## Cs3SO4H in P-43m
SevenNet-0 (machine-learned potential) results
energy of formation: -1.48 eV per atom

## Pd3Ta2Zn6Zr in Imm2, orthorhombic
r2SCAN results
energy of formation: -0.26 eV per atom

## Mo2SSe3 in C2/m
MACE-MPA-0+D3(BJ) (machine-learned potential) results
energy of formation: -0.76 eV per atom

## Li2AgAl3Te6 in P31m
PET-OMAD-S (machine-learned potential) results
energy of formation: -0.46 eV per atom

## AlMgN3Si in P21, monoclinic
vdW-DF-cx results
remark: doubtful: it includes the strain energy of another functional's geometry
energy of formation: -1.41 eV per atom

## AsGePZn in Cc, monoclinic
MS-PBEl results
energy of formation: -0.18 eV per atom

## Rb3Ag3Sb2 in R-3m
rev-vdW-DF2 results
energy of formation: -0.33 eV per atom

## N2SiSr in I-42d, tetragonal
LDA results
energy of formation: -1.54 eV per atom

## Nb5Pt in Cmmm, orthorhombic
rev-vdW-DF2 results
remark: doubtful: it includes the strain energy of another functional's geometry
energy of formation: -0.23 eV per atom

## AlAs2In3P2 in Cmm2, orthorhombic
mBEEF results
energy of formation: -0.40 eV per atom

## HLaSeTe in Pm, monoclinic
HSE06 results
energy of formation: -1.22 eV per atom

## InSeZr in P4/nmm, tetragonal
HSE06 results
remark: doubtful: it includes the strain energy of another functional's geometry
energy of formation: -0.87 eV per atom

## LuNi4Au in F-43m
r²SCAN-L results
energy of formation: -0.38 eV per atom

## AgBaLiSe4V in I-4, tetragonal
r2SCAN results
energy of formation: -1.18 eV per atom

## AuGeMn2 in P4/mmm, tetragonal
AM05 results
energy of formation: 0.03 eV per atom

## Mn7Pd in Im-3m, cubic
PET-OMat-S (machine-learned potential) results
energy of formation: 0.13 eV per atom

## B4PtTi3 in Pmmm, orthorhombic
r2SCAN results
energy of formation: -1.06 eV per atom

## Ge4SSe7 in P3m1, trigonal
SOGGA11 results
remark: doubtful: it includes the strain energy of another functional's geometry
energy of formation: 0.01 eV per atom

## S5Se3Zr4 in Cm, monoclinic
LDA results
remark: doubtful: it includes the strain energy of another functional's geometry
energy of formation: -1.52 eV per atom

## Hf2ZrCN2 in I4mm
MS2 results
remark: doubtful: it includes the strain energy of another functional's geometry
energy of formation: -1.62 eV per atom

## MnTaV in Imma, orthorhombic
r2SCAN results
energy of formation: -0.12 eV per atom

## Ge4HfNi2Ti in P4mm, tetragonal
r²SCAN+rVV10 results
remark: doubtful: it includes the strain energy of another functional's geometry
energy of formation: -0.50 eV per atom

## CuLa3N in P4/mmm, tetragonal
TM results
remark: doubtful: it includes the strain energy of another functional's geometry
energy of formation: -0.60 eV per atom

## Mo2NbSi6 in C222, orthorhombic
PET-MAD-S 1.6 (machine-learned potential) results
energy of formation: -0.45 eV per atom

## CuTiZn in P4mm, tetragonal
r²SCAN+rVV10 results
energy of formation: -0.10 eV per atom

## AuLaTe2 in C2/m, monoclinic
r2SCAN results
energy of formation: -1.10 eV per atom

## Ir2Nb in I4/mmm, tetragonal
HSE06 results
remark: doubtful: it relaxed to a cell whose proportions differ from the given one's by over 8%
energy of formation: -0.23 eV per atom

## LuH2I in R-3m
LDA results
energy of formation: -1.11 eV per atom

## Al3AsSb2 in Imm2, orthorhombic
LAK results
remark: doubtful: it includes the strain energy of another functional's geometry
energy of formation: -0.33 eV per atom

## CdHfSc4 in P4/mmm, tetragonal
r²SCAN+rVV10 results
energy of formation: -0.06 eV per atom

## Ba3O9Ti2Zr in P-3m1, trigonal
PBEsol results
energy of formation: -3.28 eV per atom

## InPd2Zn in Fm-3m, cubic
PBEsol results
energy of formation: -0.52 eV per atom